Computed values

Calculations on nitrogen substituting for oxygen together with added hydrogen near the amorphous Al<sub>2</sub>O<sub>3</sub>/amorphous InGaZnO<sub>4</sub> interface (0.6 Å from interface 2 on the amorphous InGaZnO<sub>4</sub> side) with HISS (remark: one site in one model; not checked against measurements) yield an E<sub>bind</sub> of H (isolated-atom reference, positive = stable against loss of the atom), same charge 0 with and without the atom of 4.56 eV and a binding energy of H relative to a free H atom (positive if bound), Fermi level at the CBM of amorphous InGaZnO<sub>4</sub> of 3.92 eV. With RPBE, we obtain for GaSb (F-43m) (under a constant hydrostatic pressure of 8 GPa, in tension along [111], other stresses relaxed, stress and strain counted from the hydrostatic state) a Cauchy stress at 1% tensile strain of 1.07 GPa, a Cauchy stress at 2.5% tensile strain of 2.66 GPa, a Cauchy stress at 5% tensile strain of 5.26 GPa, a Cauchy stress at 7.5% tensile strain of 7.68 GPa, a Cauchy stress at 10% tensile strain of 9.83 GPa and a Cauchy stress at 12.5% tensile strain of 11.7 GPa. With TASK, we obtain for O vacancy near the amorphous HfO<sub>2</sub>/amorphous Al<sub>2</sub>O<sub>3</sub> interface (0.1 Å from interface 1 on the amorphous Al<sub>2</sub>O<sub>3</sub> side) (remark: one site in one model; shallow levels aren't counted; the defect moves or rebonds away from this site; a lower structure may be missing) a stable defect charge at E<sub>F</sub> − E<sub>V</sub> = 0, with E<sub>V</sub> that of a-HfO<sub>2</sub> of 2 e and an equilibrium charge state at E<sub>F</sub> = E<sub>C</sub> in a-HfO<sub>2</sub> of -2 e. With r²SCAN+rVV10, we obtain for the ligand transfer F* + Al(C2H5)3 → C2H5* + AlF(C2H5)2, which hands C2H5 to a top Al atom (originally bonded to 6 F) on α-AlF3(01-12) at its sixfold site (1.92 nm² cell) (remark: this method missed its lab check on barriers; a higher saddle may lie on the way; a lower path may exist) a forward activation barrier starting from the adsorbed reactant of 1.32 eV, an energy of the TS referenced to the separated reactants of -0.72 eV and a reverse reaction barrier with the products still adsorbed of 0.80 eV. With harmonic transition-state theory on optB88-vdW//rev-vdW-DF2, we obtain for the reaction N2H4* → NH2NH* + H* on Ru(10-15) precovered with 1.2 chd per nm² (1.69 nm² cell, chd: 1,3-cyclohexadiene) (remark: the same calculation in rev-vdW-DF2 missed its lab check on clean surfaces' barriers; any barrier to entering the layer is left out) a log10 γ (reaction probability per gas-phase collision with the surface, no blocking by the layer, 300 °C) of 0.0. Calculations on the etch step ClF3(g) → ClF2 (on 1 Al and 1 O) + F (on 1 Al) (ClF3 breaking its Cl-F bond) on clean amorphous Al<sub>2</sub>O<sub>3</sub> surface (1.11 nm² surface cell) with HSE06-D3(BJ)//r²SCAN+rVV10 (remark: not checked against measurements; a lower product lies off this path; one patch of a glass that a learned potential made) yield an energy change on forming the product from the separated reactants of -3.62 eV. With r2SCAN meta-GGA, we obtain for an O atom (bonded to 3 Ga at 1.86 to 1.94 Å) in non-crystalline Ga<sub>2</sub>O<sub>3</sub> (melt-quench model no. 7, without defects) (remark: such values missed their lab check; a learned potential made the glass) a ¹⁷O QCC (C_Q) of 5.12 MHz and a quadrupole asymmetry parameter η of 0.48. With harmonic transition-state theory on rev-vdW-DF2, we obtain for the reaction Ru(acac)2* → Ru(acac)* + acac* on Al-terminated RuAl(100) precovered with 7.4 Al per nm² (1.61 nm² cell, acac: acetylacetonate) (remark: this method missed its lab check on clean surfaces' barriers) a log10 of the rate constant of the forward reaction in s⁻¹ at 200 °C of 9.8, a log10 of the rate constant of the forward reaction in s⁻¹ at 300 °C of 10.6 and a log10 of the rate constant of the forward reaction in s⁻¹ at 400 °C of 11.1. Calculations on a germanium–calcium defect pair (Ge<sub>Al</sub>–Ca<sub>Al</sub>) in aluminum nitride (AlN) (charge +1, spin 1/2, about C1 symmetry, nucleus: Al with 4 N at 1.86 to 1.90 Å, 1.9 Å from the atom with the most spin, the lower in isotropic coupling's size of 2 such) with HSE06 hybrid DFT yield a ²⁷Al nuclear quadrupole coupling constant (NQCC) of 6.43 MHz, a η of 0.72, a Voronoi spin population of the atom of -0.005 electrons, a s-projected spin magnetization within the atom's PAW sphere of -0.003 electrons, a l = 1 component of the spin population in the atom's PAW sphere of -0.006 electrons and a N<sub>d</sub>↑ − N<sub>d</sub>↓ in the atom's PAW sphere of 0.003 electrons. Calculations on a free-standing 0.68 nm thick (100) film of HfN (Fm-3m) (3 atomic layers) with RPBE on rescaled r²SCAN geometries (remark: not checked against measurements) yield an energy per atom relative to the bulk crystal at 0 K of 0.269 eV per atom and an energy relative to bulk, normalised to the nominal surface area (T = 0 K) of 1.25 J/m². With HSE06 + transition-state theory with r²SCAN prefactors, we obtain for interstitial H in amorphous In-Ga-Zn oxide (In:Ga:Zn = 2:3:1) (174-atom sample no. 6) (remark: a learned potential made the glass; the activation energy is too high, to judge by measurements) a log10 D (cm²/s) at 100 °C, E<sub>F</sub> at the CBM, with trapping in charge state -1 of -19.3, a log10 D (cm²/s) at 200 °C, E<sub>F</sub> at the CBM, with trapping in charge state -1 of -15.6, a log10 D (cm²/s) at 300 °C, E<sub>F</sub> at the CBM, with trapping in charge state -1 of -13.3 and a log10 D (cm²/s) at 400 °C, E<sub>F</sub> at the CBM, with trapping in charge state -1 of -11.6. Calculations on a hydrogen–zirconium defect pair (H<sub>i</sub>–Zr<sub>Sc</sub>) in cubic scandia (charge 0, C1 symmetry, local vibrational mode: the highest of 3) with r2SCAN meta-GGA yield a harmonic vibrational wavenumber of 1410 cm^-1, a harmonic mode frequency ω (80-site supercell, Brillouin zone sampled at one point) of 1447 cm^-1 and a harmonic LVM frequency ω after D-for-H substitution at the defect of 1011 cm^-1. Calculations on AsH3 adsorbed on bare Pd(111) (coverage 0.95 per nm², reacted: split into As (on Pd) and 3 × H (on Pd), 3 As-H bonds opened) with rev-vdW-DF2 (remark: the same calculation in r2SCAN+rVV10 missed its lab check; other products may be lower) yield an E<sub>ads</sub> for reactive adsorption from the gas phase (negative if exothermic) of -3.99 eV. With ωB97M-V//ωB97X-D3(BJ), we obtain for the gas-phase dissociative electron attachment e⁻ + W(CO)5(py) → W(CO)5⁻ + pyridine (py: pyridine) (remark: not checked against measurements) a minimum energy thermochemically required for the reaction at 0 K of -0.47 eV. With r²SCAN on r²SCAN+rVV10 geometries, we obtain for an O atom (in O2; bonded to O, and to Ga of the surface) of reacted O3 (split into O2 (on As and Ga) and O (on As and Ga)) on bare In0.5Ga0.5As(110) (coverage 0.69 per nm²) (remark: the alloy is an ordered stand-in; other products may be lower; less sure, as electrons probably drifted into a level that the hole pulls down) a net Bader charge of the core-ionized oxygen atom, core-hole charge included of -0.44 e and a Bader electron gain ΔN of the adsorbate in response to core ionization (overestimates the transferred charge) of 0.64. Calculations on a titanium-on-hafnium substitution in ferroelectric orthorhombic hafnia (charge -1, spin 1/2, about C1 symmetry, nucleus: Hf with 7 O at 2.05 to 2.27 Å, 3.54 Å from the atom with the most spin) with r²SCAN on HSE06 geometries (remark: hardly checked against measurements for such a metal; the electron may be partly the host's own; the isotropic part lacks core polarization) yield a ¹⁷⁷Hf Fermi contact hyperfine interaction of 5.18 MHz and a dipolar ¹⁷⁷Hf hyperfine coupling constant T (A∥ = a<sub>iso</sub> + 2T) of 0.20 MHz. Calculations on a vacancy–magnesium defect pair (V<sub>P</sub>–Mg<sub>Ga</sub>) in gallium(III) phosphide (GaP) (charge -2, atom: Ga with 3 P at 2.43 to 2.52 Å and 1 Mg at 2.87 Å, 2.0 Å from the defect) with HSE06 ΔSCF on r²SCAN geometries (remark: such values missed their lab check, which had only other elements; one k-point can split like atoms by about 0.3 eV) yield a Ga 2p BE shift vs. pristine crystal of -1.43 eV. Calculations on a chlorine–calcium defect pair (Cl<sub>O</sub>–Ca<sub>Zr</sub>) in monoclinic zirconium dioxide (P2<sub>1</sub>/c) (charge -2, spin 1/2, on the O site with 3 Zr at a mean 2.09 Å, about C1 symmetry, nucleus: Zr with 6 O at 2.05 to 2.29 Å and 1 Cl at 2.47 Å, with the most spin) with HSE06 hybrid DFT yield a Voronoi spin population of the atom of 0.394 electrons, a s-projected spin magnetization within the atom's PAW sphere of 0.030 electrons, a N<sub>d</sub>↑ − N<sub>d</sub>↓ in the atom's PAW sphere of 0.288 electrons and an atomic f spin population ρ<sub>f</sub> (PAW sphere) of 0.001 electrons. Calculations on R-3c α-Ga<sub>2</sub>O<sub>3</sub> with 1.56% Sn_Ga (Sn concentration 6.5×10²⁰ cm⁻³) (neutral dopants in a periodic supercell, undoped r2SCAN lattice parameters) with r2SCAN meta-GGA (remark: the same calculation in HSE06 missed its lab check) yield a spin–orbit coupling (SOC) correction to the optical mass for rigid-band filling of the pure host to the same electron density of 0.0 %. With DD-PBE0 on HSE06 geometries, we obtain for a nitrogen–magnesium defect pair (N<sub>B</sub>–Mg<sub>B</sub>) in hexagonal boron nitride (at the measured lattice, charge 0, spin 1/2, about C1 symmetry, nucleus: N with 3 N at 1.31 to 1.41 Å, part of the defect and with the most spin) an isotropic ¹⁴N hfcc of 45.9 MHz, a dipolar hyperfine coupling T of ¹⁴N (A∥ = A<sub>iso</sub> + 2T) of 29.8 MHz, a ¹⁴N nuclear quadrupole coupling constant of -5.56 MHz and a Voronoi spin population of the atom of 0.437 electrons. Calculations on a Ga atom (with a share of the trapped electrons; neighbours O at 1.86, 1.86 and 1.91 Å; nearest metal Ga at 2.40 Å; 1.43 Å from the defect) at an O vacancy (charge 0; the missing O was bonded to 3 Ga; nearest metals Ga at 1.4 Å, Ga at 1.6 Å, Ga at 2.6 Å, Ga at 3.3 Å and Ga at 3.3 Å) in amorphous gallium zinc oxide with an atomic Ga:Zn ratio of 5:1 with HSE06 on r²SCAN geometries (remark: such values missed their lab check; a learned potential made the glass; includes a lasting rearrangement of the glass) yield a ⁷¹Ga quadrupolar coupling constant C_Q of -26.3 MHz and a quadrupole asymmetry parameter η of 0.73. Calculations on the C2/Ir(100) adsorption system with RPBE//rev-vdW-DF2 (remark: the same calculation in rev-vdW-DF2 missed its lab check) yield an E<sub>form</sub> using CH<sub>4</sub> gas and H<sub>2</sub> gas as references of 3.65 eV. Calculations on an In atom (with a share of the trapped electrons; neighbours O at 2.11, 2.13, 2.38 and 2.56 Å; nearest metal In at 2.81 Å; 1.45 Å from the defect) at an O vacancy with one H 2.2 Å away (charge -1; as H on metal; the missing O was bonded to 2 In and 1 Ga; the metals nearest to the vacant site are In at 1.4 Å, In at 1.9 Å, Ga at 2.9 Å, Zn at 3.0 Å and Ga at 3.1 Å) in amorphous InGaZnO4 of low density (5.53 g/cm³) with LAK on r²SCAN geometries (remark: such values missed their lab check, which had only other elements; a learned potential made the glass; it may ionize in a larger cell; metals trap two of the electrons, and in HSE06 such forms are almost never as stable as charge +1; the sign means little, as η is near 1) yield an indium-115 quadrupolar coupling C_Q of -368 MHz and a quadrupole asymmetry parameter η of 0.94. Calculations on the etch reaction MgF2(s) + iPrOH(g) → MgF(OiPr)(g) + HF(g) of bulk MgF2 (P42/mnm) with RPBE//r²SCAN+rVV10 (remark: only r2SCAN+rVV10 has a lab check's verdict) yield an overall reaction energy per removed atom of 3.75 eV.